Calculated properties

formula	space group	case	method	remark	result
indium zinc oxide (amorphous, 1 In per 3 Zn)	-	O atom (neighbours Zn at 1.97 Å (which has 4 O), Zn at 2.11 Å (4 O), In at 2.18 Å (5 O), In at 2.26 Å (6 O); 2.54 Å from the defect) at interstitial H (charge -1; as H on metal; nearest metals Zn at 1.6 Å, In at 1.9 Å, Zn at 2.4 Å, Zn at 3.1 Å and Zn at 3.4 Å)	LAK ΔSCF on r2SCAN geometries	not checked against measurements; a learned potential made the glass; usually not the lowest form at this charge; without the cell's charged background, about 0.2 eV higher per unit of positive charge	O 1s core-level shift (CLS) from the mean O binding energy in the pristine film -0.79 eV
the aqueous cleavage of the Ge-Ge bond of GeH(GeH3)(OH)-GeH3 (a cluster model of germanium) by water (helped by H3PO4)	-	3 further explicit waters, etchant at 1 mol/L, an alternative to the lowest path found, direct path with no adduct	PBE0-D3(BJ)/SMD//B3LYP-D4	this method missed its lab check; the vibrations don't confirm a saddle; ωB97M-V's barriers for Ge and SiGe are far above those from measured etch rates	ΔG‡ at 25 °C (maximum rise in G from the reactants or any prior minimum) 147.9 kJ mol⁻¹
N2O(ads) → NO(ads) + N(ads) on Me-amd-precovered (2.5 nm⁻²) Ir(111)	-	1.61 nm² cell, Me-amd: N,N'-dimethylacetamidinate	optB88-vdW//rev-vdW-DF2	the same calculation in rev-vdW-DF2 missed its lab check on clean surfaces' barriers; the barrier may be too high, as the path starts above the reactants' lowest state	E_a from the adsorbed reactant 0.76 eV; E_a,rev (from separately adsorbed products) 1.76 eV; TS energy vs. gas-phase reactant -0.37 eV
ordinary bond between two Si atoms near the SiO2/Si(001) boundary in model 2	-	1.9 Å into the Si from interface 1, total charge +1, reaction: Si-H-Si → Si-Si + H on a nearby anion	r²SCAN	one path at one site in one model; the products have a lower arrangement; not checked against measurements	reverse barrier 0.54 eV; reaction energy 0.91 eV
aqueous wet-etch step in which water, with help from NH3, breaks the Si-O bond of the low-k OSG model Si(CH3)2(OH)-OSi(OH)3	-	3 additional explicit water molecules, 1 M etchant, associative mechanism	r2SCAN-D4/SMD//B3LYP-D4	this method missed its lab check	ΔG‡ at 25 °C (maximum rise in G from the reactants or any prior minimum) 86.9 kJ mol⁻¹; decadic logarithm of the Eyring–Polanyi rate per bond in s⁻¹ at 25 °C with etchant at 1 mol dm⁻³ -2.4
O substituting for N near the interface of Al2O3 on GaN(0001)	-	Ga-face GaN(0001)/Al2O3, interface no. 1, 0.9 Å on the GaN side	HISS	one site in one model; shallow levels aren't counted	equilibrium trap charge state with the Fermi level at E_v of GaN 1 e; favored charge state under n-type-limit conditions, E_F = E_C of GaN -1 e
ZnS(110) (B3 structure) with a partially dissociated H2S layer (1:1 with surface Zn, one-third present as SH + H)	-	band of the antisymmetric Hf-Cl stretch of Cl bonded to Hf (one mode per cell) at the reacting site after the step S-H* + HfCl4 → S-HfCl3* + HCl, cell area 1.2 nm²	PBEsol	not checked against measurements; the product may have lower forms	I_IR per cell (E ⊥ surface) 3.0 km/mol
rhombohedral AlLaO3	R-3c	missing lanthanum atom, N↑ − N↓ equivalent to 4 μB at q = +1 and 3 μB at q = 0	HSE06	the spin is unsure; such energies were too low in their lab check	vertical PL energy, conduction band electron captured by the defect at q = +1 4.22 eV; vertical optical transition energy for hole ionization at q = +1 1.25 eV
bare Cu(111)	-	Al atom (in C2H6Al; bonded to 2 C, and to 3 Cu of the surface) of the adsorbed product of the step AlHMe2 → AlMe2* + H*, coverage 1.14 per nm²	RPBE ΔSCF on r2SCAN+rVV10 geometries	not checked against measurements; the product may have lower forms	core-level Al 2p3/2 binding-energy shift (relative to Al bonded to H and 2 C in gaseous AlHMe2, after adding the adsorbate-free surface's work function) -2.62 eV
F dopant at the O site of amorphous In-Ga-O with cation ratio In:Ga = 1:1	-	average over sites, Fermi energy at the conduction band bottom, with respect to ½F2 and ½O2	HSE06 (relaxed in HSE06)	a learned potential made the glass; not checked against measurements; some sites trap no further electrons	defect formation energy E^f[X^q] for q = +1 -0.72 eV
hydroxylated (-111) surface of monoclinic ZrO2 with 4.5 bridging OH groups per nm²	-	N atom (bonded to 2 C and Hf; one of 2 alike) of intact adsorbed Hf(NMe2)4, areal coverage of 0.75 per square nanometer	r2SCAN ΔSCF on r2SCAN+rVV10 geometries	its lab check passed, but had no case like this; a bond of the surface opens	E_B(N 1s) (adsorbate-free surface E_vac = 0, calibrated to one experimental line) 402.19 eV
bare α-quartz SiO2(0001), closed by siloxane bridges	-	reaction GaMe3 → GaMe2* + Me* (dissociative adsorption), 1.44 nm² cell	r2SCAN+rVV10	another bond may react more easily; may be largely strain; charges from the smooth valence density	Σq_Bader over the gas-derived atoms, products adsorbed 0.15 e
the aqueous cleavage of the Si-O bond of Si(OH)-O at a corner of the cube Si8O12, whose other corners bear H (a cluster model of SiO2) by HF	-	3 further explicit waters, etchant at 1 mol/L, associative path	r2SCAN-D4/SMD//B3LYP-D4	this method missed its lab check	free energy of the pre-reaction complex with respect to the isolated reactants at 25 °C 18.9 kJ mol⁻¹; Gibbs free energy of the first transition state (Si-F bond formation and H transfer) relative to the separated reactants at 25 °C 52.3 kJ mol⁻¹; free energy of the adduct intermediate relative to the isolated reactants at 25 °C 51.3 kJ mol⁻¹; Gibbs free energy ΔG at 25 °C of the second transition state, involving cleavage of the Si–O bond and 2 hydrogen transfers, referenced to infinitely separated reactants 54.8 kJ mol⁻¹; ΔG of the product complex vs. separated reactants (25 °C) 3.6 kJ mol⁻¹
β-Si3N4(0001) with 6.0 NH2 and 6.0 NH per nm²	-	etch step (*N)2(*NH)Si(NH2) + HF(g) + H2O(g) → (*N)2SiF(NH2)···*NH2 + H2O(g) (HF adding across the Si-N back bond (to *NH), with H2O as the proton's relay), 1.50 nm² cell	r2SCAN+rVV10	not checked against measurements; a better way to the gas may need less	E_des(product) 0.74 eV
4H-SiC	P6_3mc	silicon-magnesium pair (Si_C–Mg_Si), 4H polytype, charge +1, spin 1/2, on the hexagonal site of Si and the quasi-cubic site of C, about Cs symmetry, nucleus: Mg with 6 C at 1.97 to 2.59 Å and 5 Si at 2.32 to 2.54 Å, part of the defect, 2.46 Å from the atom with the most spin	r2SCAN on HSE06 geometries	this charge is never the stable one; the isotropic part lacks core polarization	isotropic part of the ²⁵Mg hyperfine tensor 0.49 MHz; ²⁵Mg axial hyperfine parameter b (A∥ = a + 2b) -0.27 MHz
TiN(111), with a full layer of NH in the places of the next N	-	N atom (in C8H24N4Ta; bonded to 2 C and Ta; accepting an H bond from N; one of 4 alike) of the adsorbed product of the step N-H* + Ta(NMe2)5 → N-Ta(NMe2)4* + HNMe2, coverage 1.08 per nm²	r2SCAN on r2SCAN+rVV10 geometries	an idealized termination; the product may have lower forms	N Bader charge (ground state) -1.24 e; max–min spread in initial-state N 1s chemical shifts among like atoms 0.34 eV
2H-WSe2	-	oxygen-nitrogen pair (O_Se–N_Se), 2H polytype, at the measured lattice, charge -1, C3v symmetry, local vibrational mode: the highest of 5, shared by the defect's N and O	r²SCAN	-	vibrational frequency in the harmonic approximation 712 1/cm; harmonic LVM frequency (defect nitrogen as ¹⁵N instead of ¹⁴N) 698 1/cm; harmonic frequency ω with the defect oxygen atom labeled as ¹⁸O instead of ¹⁶O 697 1/cm
decomposition of Ti(CH3)Cl3* into Ti(CH2)Cl3* and H* over Si-terminated C54 TiSi2(111) with CH3 preadsorbed at 8.8 × 10¹⁴ cm⁻²	-	surface cell area 1.36 nm²	rev-vdW-DF2	this method missed its lab check on clean surfaces' barriers; the surface itself rearranges; the layer rearranges into a higher form than its reference, and a lower one may exist; may include a further rebuilding of the surface; the clean surface was searched harder than the layer; it binds differently on the clean surface	ΔE_a,app (covered − clean), with gas-phase reference states 1.84 eV
aqueous-phase substitution reaction [Au(C3H4N2)(H2O)]⁺ + C3H4N2 → [Au(C3H4N2)2]⁺ + H2O	-	ligand, in any protonation state: pyrazole	ωB97M-V/C-PCM//B3LYP-D4 with no outer waters	the same calculation in ωB97M-V/SMD missed its lab check	decadic logarithm of the complexation constant at 25 °C 9.8
rutile-phase TiO2 containing 2 Al and 1 Mo in place of Ti atoms per 16 formula units	-	lowest in energy of the arrangements tried, relaxed to σ_ij = 0, Cm space group	r2SCAN+rVV10	not checked against measurements	largest oxygen shift from the ideal position 0.08 Å
layered hexagonal phase of Al0.67Sc0.33N containing calcium at 8.33% and hafnium at 8.33% of the cation sites, constrained to stay flat	-	zero stress, one Al24Sc16Hf4Ca4N48 special quasirandom structure (SQS)	r2SCAN+rVV10	-	effective coordination number around Ca 4.9; mean Ca bond length 2.281 Å; effective coordination number around N 4.4; mean N bond length 2.053 Å
MoSi2	I4/mmm	hydrogen diffusing interstitially, H in 2-fold Si coordination at the rate-determining saddle point for three-dimensional diffusion	r²SCAN	rough, from a coarse k-mesh	V_rel 3.6 Å^3
wet chemical oxidation of the Si-Ge bond in SiGe (cluster model SiH(OH)2-GeH3) by aqueous H2SO5	-	3 extra explicit H2O, preassociated etchant at 1 mol/L, multistep oxidation	B3LYP-D4/C-PCM	this method missed its lab check; ωB97M-V's barriers for Ge and SiGe are far above those from measured etch rates	Gibbs energy change at 25 °C on going from the structure at the foot of the ωB97M-V barrier to the one at its top 52.0 kJ mol⁻¹
Ge(100)-(2×1), with one OH and one H on each dimer, and every OH on the same side of the row	-	C atom (in C5H5Mg; bonded to H, 2 C and Mg; one of 5 alike) of the adsorbed product of the step O-H* + MgCp2 → O-Mg(C5H5)* + CpH, coverage 0.78 per nm²	PBEsol ΔSCF on r2SCAN+rVV10 geometries	not checked against measurements; the product may have lower forms	shift in carbon 1s binding energy from that of carbon bonded to H, 2 C and Mg in gaseous bis(cyclopentadienyl)magnesium -1.38 eV
isolated Ti adatom on W(110) under 1.5% biaxial compressive strain	-	-	r2SCAN+rVV10	not checked against measurements	lowest-barrier direction's hop activation energy 0.473 eV
hydroxylated α-Al2O3(0001) (15.3 bridging OH/nm²)	-	band of the O-H stretch of hydrogen-bonded OH bonded to two Al and Ru (one mode per cell) at the reacting site after the step Ru(dmbd)(CO)3 → Ru(dmbd)(CO)2* + CO (dmbd = 2,3-dimethylbutadiene), cell area 1.4 nm²	r2SCAN+rVV10	not checked against measurements; the product may have lower forms	I_IR per cell (E ⊥ surface) 18 km/mol
beta-Ga2O3	C2/m	hafnium-beryllium pair (Hf_Ga–Be_Ga), most stable geometry for each charge state	r²SCAN	the supercell may bias an open shell's anisotropy; not checked against measurements	linear strain dependence of the formation energy under in-plane biaxial tension on (001), defect charge +1, Fermi level pinned at the valence band edge 4 meV/%; formation energy strain slope, uniaxial tension ∥ [100], q = +1, E_F − E_VBM = 0 3 meV/%
N_Si near the Si3N4/Si(001) interface	-	9.0 Å from interface 2 on the Si side	HISS	one site in one model; the same calculation in HSE06 missed its lab check	Fermi energy relative to the Si VBM at which charge states +1 and 0 are equally stable 0.14 eV; Fermi energy relative to the Si VBM at which charge states 0 and -1 are equally stable 1.19 eV
sinoite (Si2N2O)	-	oxygen-on-nitrogen antisite, N↑ − N↓ equivalent to 1 μB at q = -2 and 0 μB at q = -3	r²SCAN	one charge is never the lowest (negative U)	ΔQ in the one-dimensional configuration coordinate diagram (-2/-3) 4.92 amu^½ Å; maximum atomic displacement between charge states -2 and -3 0.72 Å
Si	-	selenium-gold pair (Se_Si–Au_Si), charge +2, spin 1/2, about Cs symmetry, nucleus: Si with 4 Si at 2.35 to 2.36 Å, 3.74 Å from the atom with the most spin	DD-PBE0 on HSE06 geometries	-	spin density integrated over the atom's Voronoi cell 0.022 electrons
a 4-layer stack of GaS in AbbA BccB CaaC BccB stacking	-	sites lettered from the bottom, anions in capitals	LDA	not checked against measurements	⟨φ⟩_2 − ⟨φ⟩_1 (layer averages of the electrostatic potential at the atoms, numbered from the lowest layer) -17.7 mV; ⟨φ⟩_3 − ⟨φ⟩_2 (layer averages of the electrostatic potential at the atoms, numbered from the lowest layer) -24.0 mV; ⟨φ⟩_4 − ⟨φ⟩_3 (layer averages of the electrostatic potential at the atoms, numbered from the lowest layer) 18.3 mV
monoclinic HfO2	P21/c	Lu on Hf's site next to interstitial Cu, charge +1, spin 1/2, about C1 symmetry, nucleus: Cu with 4 O at 1.90 to 1.92 Å and 2 Hf at 2.55 Å, part of the defect and with the most spin	HSE06	transition-metal guests' couplings missed their lab check; much of the isotropic part may be the PAW potential's error; the orbital term is left out, and may be large	⁶³Cu A-tensor eigenvalue with the smallest absolute value -120 MHz; ⁶³Cu hyperfine A-tensor eigenvalue with the second-largest absolute value -122 MHz; principal value of A(⁶³Cu) with the largest magnitude -890 MHz; A_iso^core(⁶³Cu) -191 MHz